Simulation summary

amorphous InGaZnO4, Zn atom (bonded to 4 O; 2.34 Å from the defect) at interstitial H (charge +1; as a hydroxyl; nearest metals Zn at 2.3 Å, In at 2.5 Å, Zn at 2.6 Å, Ga at 2.6 Å and Zn at 2.8 Å) by r²SCAN (remark: not checked against measurements; a learned potential made the glass; without the cell's charged background, about 0.2 eV higher per unit of positive charge; with the core hole its sign may differ) -> initial-state Zn 1s binding energy relative to the average for zinc in the defect-free film 0.32 eV, initial-state Zn 1s core-level shift (CLS) from the same atom's binding energy in the pristine structure 0.22 eV